DFT results

HSE06 on r2SCAN geometries run on Ga2O3 in the amorphous phase, O atom (bonded to 3 Ga at 1.82 to 1.97 Å), quenched sample no. 2, free of defects (remark: such values missed their lab check; a learned potential made the glass) finished: nuclear quadrupole coupling constant C_Q of ¹⁷O = 6.45 MHz
r²SCAN run on amorphous indium gallium zinc oxide with an atomic ratio of In:Ga:Zn = 1:1:4, O atom (bonded to 1 In, 1 Ga and 1 Zn; 3.55 Å from the defect) at an O vacancy holding one H (charge +1; as H on metal; the missing O was bonded to 1 Ga and 2 Zn; nearest metals Zn at 1.9 Å, Ga at 1.9 Å, Zn at 2.3 Å, Zn at 3.5 Å and In at 3.6 Å) (remark: such values missed their lab check; a learned potential made the glass) finished: nuclear quadrupole coupling constant C_Q of ¹⁷O = 5.03 MHz, ηQ = 0.46
r²SCAN run on amorphous indium gallium zinc oxide with an atomic ratio of In:Ga:Zn = 10:1:1, O atom (bonded to 3 In; 3.23 Å from the defect) at an O vacancy holding one H (charge -1; as H on metal; the missing O was bonded to 3 In; nearest metals In at 2.1 Å, In at 2.2 Å, In at 2.3 Å, In at 2.6 Å and In at 3.6 Å) (remark: such values missed their lab check; a learned potential made the glass; it may ionize in a larger cell; metals trap two of the electrons, and in HSE06 such forms are almost never as stable as charge +1) finished: nuclear quadrupole coupling constant C_Q of ¹⁷O = 3.76 MHz, ηQ = 0.57
LAK on r2SCAN geometries run on a-GaZnO (Ga:Zn = 1:5), O atom (bonded to 2 Ga and 1 Zn; 3.38 Å from the defect) at an O vacancy (charge +2; the missing O was bonded to 1 Ga and 3 Zn; nearest metals Zn at 2.3 Å, Zn at 2.4 Å, Ga at 2.7 Å, Zn at 2.7 Å and Zn at 3.2 Å) (remark: such values missed their lab check; a learned potential made the glass) finished: nuclear quadrupole coupling constant C_Q of ¹⁷O = 5.12 MHz
HSE06 on r2SCAN geometries run on low-density a-InGaZnO4 (ρ = 5.24 g/cm³), O atom (bonded to 3 In and 1 Zn; 3.68 Å from the defect) at an O vacancy (charge 0; the missing O was bonded to 1 In, 1 Ga and 1 Zn; nearest metals Ga at 1.5 Å, In at 1.9 Å, Zn at 3.0 Å, Zn at 3.4 Å and Zn at 3.7 Å) (remark: such values missed their lab check; a learned potential made the glass) finished: nuclear quadrupole coupling constant C_Q of ¹⁷O = 3.94 MHz
r²SCAN run on amorphous indium gallium zinc oxide with an atomic ratio of In:Ga:Zn = 4:1:1, O atom (bonded to 3 In; 2.73 Å from the defect) at interstitial H (charge -1; as H on metal; nearest metals Zn at 1.7 Å, In at 2.1 Å, Ga at 2.2 Å, In at 3.2 Å and In at 3.7 Å) (remark: such values missed their lab check; a learned potential made the glass; usually not the lowest form at this charge; includes a lasting rearrangement of the glass) finished: nuclear quadrupole coupling constant C_Q of ¹⁷O = 5.98 MHz, ηQ = 0.58
LAK on r2SCAN geometries run on a-InZnO (In:Zn = 1:2), O atom (bonded to 1 In and 3 Zn; 3.61 Å from the defect) at an O vacancy (charge 0; the missing O was bonded to 2 In and 2 Zn; nearest metals In at 2.0 Å, Zn at 2.0 Å, Zn at 2.1 Å, In at 2.4 Å and Zn at 3.4 Å) (remark: such values missed their lab check; a learned potential made the glass; it may ionize in a larger cell) finished: nuclear quadrupole coupling constant C_Q of ¹⁷O = 2.67 MHz
r²SCAN run on a-InGaO (In:Ga = 3:1), O atom (bonded to 2 In and 1 Ga; 3.93 Å from the defect) at interstitial H (charge -1; as H on metal; nearest metals In at 1.8 Å, In at 2.1 Å, In at 3.1 Å, In at 3.5 Å and In at 3.7 Å) (remark: such values missed their lab check; a learned potential made the glass; usually not the lowest form at this charge) finished: nuclear quadrupole coupling constant C_Q of ¹⁷O = 4.81 MHz, ηQ = 0.83
HSE06 on r2SCAN geometries run on amorphous indium gallium zinc oxide with an atomic ratio of In:Ga:Zn = 2:2:1, O atom (bonded to 2 In and 2 Ga; 3.47 Å from the defect) at interstitial H (charge -1; as H on metal; nearest metals In at 1.8 Å, In at 2.1 Å, Ga at 3.3 Å, Zn at 3.4 Å and In at 3.6 Å) (remark: such values missed their lab check; a learned potential made the glass; usually not the lowest form at this charge; the sign means little, as η is near 1) finished: nuclear quadrupole coupling constant C_Q of ¹⁷O = 2.64 MHz
HSE06 on r2SCAN geometries run on amorphous indium gallium zinc oxide with an atomic ratio of In:Ga:Zn = 2:1:2, O atom (bonded to 2 In and 1 Ga; 3.25 Å from the defect) at an O vacancy holding one H (charge +1; as H on metal; the missing O was bonded to 2 In, 1 Ga and 1 Zn; nearest metals Zn at 1.9 Å, In at 2.2 Å, Ga at 2.4 Å, In at 2.6 Å and Zn at 3.1 Å) (remark: such values missed their lab check; a learned potential made the glass) finished: nuclear quadrupole coupling constant C_Q of ¹⁷O = 5.51 MHz
HSE06 on r2SCAN geometries run on amorphous In2O3, O atom (bonded to 4 In at 2.12 to 2.22 Å) (the lower in coupling of 2 such), defect-free, quenched sample 3 (remark: such values missed their lab check; a learned potential made the glass) finished: nuclear quadrupole coupling constant C_Q of ¹⁷O = -2.62 MHz
LAK on r2SCAN geometries run on amorphous indium gallium zinc oxide with an atomic ratio of In:Ga:Zn = 1:1:2, O atom (bonded to 3 In and 1 Zn at 2.03 to 2.33 Å), quenched sample no. 4, free of defects (remark: such values missed their lab check; a learned potential made the glass) finished: nuclear quadrupole coupling constant C_Q of ¹⁷O = -3.16 MHz
LAK on r2SCAN geometries run on a-InGaO (In:Ga = 1:1), O atom (bonded to 1 In and 2 Ga; 3.79 Å from the defect) at interstitial H (charge +1; as a hydroxyl; nearest metals Ga at 2.4 Å, In at 2.7 Å, In at 2.8 Å, Ga at 3.1 Å and Ga at 3.3 Å) (remark: such values missed their lab check; a learned potential made the glass) finished: nuclear quadrupole coupling constant C_Q of ¹⁷O = 3.95 MHz
HSE06 on r2SCAN geometries run on amorphous indium gallium zinc oxide with an atomic ratio of In:Ga:Zn = 5:1:3, O atom (bonded to 2 In and 2 Zn; 2.98 Å from the defect) at an O vacancy (charge 0; the missing O was bonded to 1 Ga and 2 Zn; nearest metals Ga at 1.6 Å, Zn at 1.7 Å, Zn at 1.8 Å, In at 3.0 Å and Ga at 3.4 Å) (remark: such values missed their lab check; a learned potential made the glass) finished: nuclear quadrupole coupling constant C_Q of ¹⁷O = 2.59 MHz
HSE06 on r2SCAN geometries run on a-InGaO (In:Ga = 1:5), O atom (bonded to 3 Ga; 3.33 Å from the defect) at an O vacancy holding two H (charge +2; as one H on metal and a hydroxyl; the missing O was bonded to 3 Ga; nearest metals Ga at 2.0 Å, Ga at 2.2 Å, Ga at 2.6 Å, Ga at 3.2 Å and Ga at 3.4 Å) (remark: such values missed their lab check; a learned potential made the glass) finished: nuclear quadrupole coupling constant C_Q of ¹⁷O = -4.54 MHz
HSE06 on r2SCAN geometries run on amorphous indium gallium zinc oxide with an atomic ratio of In:Ga:Zn = 3:1:2, O atom (bonded to 2 In and 2 Zn; 2.77 Å from the defect) at an O vacancy holding two H (charge 0; as two H on metals; the missing O was bonded to 4 In; nearest metals In at 1.9 Å, In at 2.2 Å, In at 2.4 Å, In at 2.4 Å and Ga at 3.4 Å) (remark: such values missed their lab check; a learned potential made the glass) finished: nuclear quadrupole coupling constant C_Q of ¹⁷O = -1.92 MHz
LAK on r2SCAN geometries run on a-GaZnO (Ga:Zn = 1:1), O atom (bonded to 2 Ga and 1 Zn at 1.86 to 1.99 Å), quenched sample no. 2, free of defects (remark: such values missed their lab check; a learned potential made the glass) finished: nuclear quadrupole coupling constant C_Q of ¹⁷O = 4.62 MHz
LAK on r2SCAN geometries run on amorphous indium gallium zinc oxide with an atomic ratio of In:Ga:Zn = 4:2:3, O atom (bonded to 3 In and 1 Zn; 3.78 Å from the defect) at interstitial H (charge +1; as a hydroxyl; nearest metals Zn at 2.5 Å, In at 2.6 Å, In at 2.9 Å, In at 3.1 Å and Ga at 3.2 Å) (remark: such values missed their lab check; a learned potential made the glass) finished: nuclear quadrupole coupling constant C_Q of ¹⁷O = 2.34 MHz
HSE06 on r2SCAN geometries run on amorphous indium gallium zinc oxide with an atomic ratio of In:Ga:Zn = 3:1:1, O atom (neighbours Zn at 1.85 Å (which has 4 O), In at 2.09 Å (5 O), In at 2.19 Å (4 O), Zn at 2.42 Å (4 O); 2.55 Å from the defect) at an O vacancy holding one H (charge +1; as H on metal; the missing O was bonded to 2 In and 1 Zn; nearest metals In at 1.9 Å, In at 2.2 Å, Zn at 3.0 Å, Ga at 3.2 Å and In at 3.7 Å) (remark: such values missed their lab check; a learned potential made the glass; includes a lasting rearrangement of the glass) finished: nuclear quadrupole coupling constant C_Q of ¹⁷O = 4.24 MHz, ηQ = 0.76
r²SCAN run on amorphous indium gallium zinc oxide with an atomic ratio of In:Ga:Zn = 3:2:1, O atom (bonded to 1 In and 2 Ga; 3.98 Å from the defect) at interstitial H (charge -1; as a hydroxyl; nearest metals Ga at 2.4 Å, In at 2.8 Å, In at 2.9 Å, In at 3.1 Å and Ga at 3.1 Å) (remark: such values missed their lab check; a learned potential made the glass; metals trap two of the electrons, and in HSE06 such forms are almost never as stable as charge +1; includes a lasting rearrangement of the glass) finished: nuclear quadrupole coupling constant C_Q of ¹⁷O = 6.18 MHz, ηQ = 0.36
HSE06 on r2SCAN geometries run on amorphous indium gallium zinc oxide with an atomic ratio of In:Ga:Zn = 2:3:1, O atom (neighbours Ga at 1.90 Å (which has 4 O), Ga at 1.93 Å (5 O), Ga at 1.94 Å (5 O), Ga at 2.31 Å (4 O); 2.61 Å from the defect) at interstitial H (charge -1; as H on metal; nearest metals Ga at 1.6 Å, Zn at 1.7 Å, Ga at 2.5 Å, Ga at 3.0 Å and In at 3.0 Å) (remark: such values missed their lab check; a learned potential made the glass; usually not the lowest form at this charge; includes a lasting rearrangement of the glass) finished: nuclear quadrupole coupling constant C_Q of ¹⁷O = 4.07 MHz, ηQ = 0.51
r2SCAN with semicore states run on amorphous In-Ga oxide (In:Ga = 1:2), O atom (bonded to 1 In and 2 Ga at 1.84 to 2.17 Å) (the lower in coupling of 2 such), defect-free, quenched sample 1 (remark: such values missed their lab check; a learned potential made the glass) finished: nuclear quadrupole coupling constant C_Q of ¹⁷O = -5.69 MHz
r²SCAN run on a-GaZnO (Ga:Zn = 1:2), O atom (bonded to 3 Zn; to 4 Zn without the defect; 2.96 Å from the defect) at interstitial H (charge -1; as H on metal; nearest metals Zn at 1.6 Å, Zn at 1.6 Å, Zn at 2.6 Å, Zn at 2.8 Å and Zn at 3.5 Å) (remark: such values missed their lab check; a learned potential made the glass; usually not the lowest form at this charge; includes a lasting rearrangement of the glass) finished: nuclear quadrupole coupling constant C_Q of ¹⁷O = 4.51 MHz, ηQ = 0.19
r²SCAN run on amorphous In-Zn oxide (In:Zn = 1:3), O atom (bonded to 4 Zn; 2.62 Å from the defect) at interstitial H (charge -1; as H on metal; nearest metals Zn at 1.8 Å, Zn at 1.9 Å, In at 2.1 Å, Zn at 2.9 Å and Zn at 3.0 Å) (remark: such values missed their lab check; a learned potential made the glass; usually not the lowest form at this charge) finished: nuclear quadrupole coupling constant C_Q of ¹⁷O = 4.45 MHz, ηQ = 0.33
r²SCAN run on a-InGaO (In:Ga = 2:1), O atom (bonded to 2 In and 1 Ga; to 3 In without the defect; 2.41 Å from the defect) at an O vacancy holding two H (charge 0; as two H on metals; the missing O was bonded to 4 In; nearest metals In at 2.1 Å, In at 2.2 Å, In at 2.6 Å, In at 2.6 Å and In at 3.5 Å) (remark: such values missed their lab check; a learned potential made the glass) finished: nuclear quadrupole coupling constant C_Q of ¹⁷O = 6.56 MHz, ηQ = 0.17
r²SCAN run on amorphous indium gallium zinc oxide with an atomic ratio of In:Ga:Zn = 2:1:1, O atom (bonded to 2 In and 1 Ga at 1.80 to 2.14 Å), quenched sample no. 2, free of defects (remark: such values missed their lab check; a learned potential made the glass) finished: nuclear quadrupole coupling constant C_Q of ¹⁷O = 4.74 MHz, ηQ = 0.87
r²SCAN run on a-InZnO (In:Zn = 5:1), O atom (bonded to 3 In and 1 Zn; 3.27 Å from the defect) at an O vacancy holding one H (charge +1; as H on metal; the missing O was bonded to 4 In and 1 Zn; nearest metals Zn at 1.9 Å, In at 2.4 Å, In at 2.6 Å, In at 2.8 Å and In at 2.8 Å) (remark: such values missed their lab check; a learned potential made the glass) finished: nuclear quadrupole coupling constant C_Q of ¹⁷O = -1.69 MHz, ηQ = 0.79
LAK on r2SCAN geometries run on a-GaZnO (Ga:Zn = 5:1), O atom (bonded to 3 Ga and 1 Zn; 3.06 Å from the defect) at an O vacancy holding one H (charge -1; as H on metal; the missing O was bonded to 2 Ga and 2 Zn; nearest metals Ga at 1.4 Å, Ga at 1.7 Å, Ga at 2.1 Å, Ga at 3.0 Å and Ga at 3.6 Å) (remark: such values missed their lab check; a learned potential made the glass; metals trap two of the electrons, and in HSE06 such forms are almost never as stable as charge +1) finished: nuclear quadrupole coupling constant C_Q of ¹⁷O = -1.88 MHz
LAK on r2SCAN geometries run on a-InZnO (In:Zn = 1:1), O atom (bonded to 1 In and 3 Zn; 3.65 Å from the defect) at an O vacancy holding two H (charge +2; as one H on metal and a hydroxyl; the missing O was bonded to 2 In and 1 Zn; nearest metals Zn at 1.9 Å, In at 2.0 Å, In at 2.3 Å, In at 3.2 Å and In at 3.4 Å) (remark: such values missed their lab check; a learned potential made the glass) finished: nuclear quadrupole coupling constant C_Q of ¹⁷O = 2.20 MHz
LAK on r2SCAN geometries run on amorphous indium gallium zinc oxide with an atomic ratio of In:Ga:Zn = 5:1:6, O atom (bonded to 1 In and 3 Zn; 3.95 Å from the defect) at interstitial H (charge -1; as a hydroxyl; nearest metals Zn at 2.4 Å, Zn at 2.5 Å, Zn at 2.5 Å, Ga at 2.7 Å and In at 2.8 Å) (remark: such values missed their lab check; a learned potential made the glass; it may ionize in a larger cell; metals trap two of the electrons, and in HSE06 such forms are almost never as stable as charge +1; includes a lasting rearrangement of the glass; the sign means little, as η is near 1) finished: nuclear quadrupole coupling constant C_Q of ¹⁷O = -2.86 MHz
LAK on r2SCAN geometries run on amorphous In-Ga-Zn oxide (In:Ga:Zn = 2:1:3), O atom (bonded to 2 In and 2 Zn; 3.69 Å from the defect) at interstitial H (charge -1; as a hydroxyl; nearest metals Zn at 2.4 Å, Zn at 2.6 Å, In at 2.7 Å, In at 2.7 Å and Zn at 2.8 Å) (remark: such values missed their lab check; a learned potential made the glass; it may ionize in a larger cell; metals trap two of the electrons, and in HSE06 such forms are almost never as stable as charge +1; includes a lasting rearrangement of the glass) finished: nuclear quadrupole coupling constant C_Q of ¹⁷O = 3.17 MHz
HSE06 on r2SCAN geometries run on a-InZnO (In:Zn = 2:1), O atom (bonded to 3 In and 1 Zn at 1.99 to 2.33 Å), quenched sample no. 1, free of defects (remark: such values missed their lab check; a learned potential made the glass) finished: nuclear quadrupole coupling constant C_Q of ¹⁷O = -3.75 MHz